4H-silicon carbide, gallium-vacancy pair (Ga(Si)–V(Si)), both defect sites at hexagonal (h) Si positions, net magnetization 2 μB in charge state -1 and 3 μB in charge state -2 by HSE06 hybrid DFT (remark: the same atoms are lower as another defect; the spin is unsure; may be a broken-symmetry spin state; the pair isn't bound at some charges; such values missed their lab check) => emission FWHM at 0 K for electron capture in charge state -1 0.32 eV, luminescence band width at 0 K for capture of a hole by the defect with charge -2 0.32 eV